First-principles data

Formula & System & Theory & Remark & Local s spin magnetization inside the PAW sphere [electrons] & p-electron spin moment of the atom within its PAW sphere [electrons] & d component of the site-projected spin magnetisation (PAW sphere) [electrons] \\
\hline
amorphous InGaZnO4 (cooled at 270 K/ps) & In atom (neighbours O at 2.10, 2.11, 2.12 and 2.27 Å; nearest metal In at 2.92 Å; 1.49 Å from the defect) at an O vacancy (charge +1; the missing O was bonded to 3 In and 1 Ga; nearest metals In at 1.5 Å, In at 2.1 Å, In at 2.4 Å, Ga at 2.8 Å and In at 3.6 Å) & r2SCAN meta-GGA & a learned potential made the glass; this form is never the stable one in HSE06 & 0.036 & 0.016 & 0.007 \\